| Formula | measured | Method | Valence-band offset (film minus the substrate) [eV] | Conduction-band offset (film minus the substrate) [eV] |
|---|---|---|---|---|
| cubic SrTe(100) on rhombohedral GaBO3(10-11), fit 2 | - | r2SCAN+rVV10 with HSE06 band edges | 3.67 | -0.445 |
| P63mc InN(0001)A on I4/mcm KInTe2(110) | - | r2SCAN+rVV10 with HSE06 band edges | -0.204 | -1.13 |
| Fm-3m PbF2(111) on F-43m CdS(111)A, fit 2 | - | r2SCAN+rVV10 with HSE06 band edges | -1.80 | 1.52 |
| Pna21 MgGeN2(100) on Pmc21 ScAlN2(010) [wurtzite (10-10)] | - | r2SCAN+rVV10 with HSE06 band edges | 0.113 | 0.0686 |
| cubic ZnTe(111)A on trigonal Ag2BaS2(0001), fit 2 | - | r2SCAN+rVV10 with HSE06 band edges | 1.05 | 1.10 |
| monoclinic Ga2O3(100) on cubic GaN(110) | the interface of GaN with Ga2O3: valence band offset = 1 eV (GaN's edge is the higher, electron-beam evaporated Ga2O3, XPS), conduction band offset = 0.1 eV (Ga2O3's edge is the higher, polycrystalline Ga2O3, by oxidation, XPS Kraut method) | r2SCAN+rVV10 with HSE06 band edges | -1.48 | -0.316 |
| cubic KF(100) on tetragonal ZnGa2S4(100) | - | r2SCAN+rVV10 with HSE06 band edges | -0.0708 | 4.76 |
| monoclinic B4C(010) on orthorhombic SrCaGe(101) | - | r2SCAN+rVV10 with HSE06 band edges | -1.09 | 1.83 |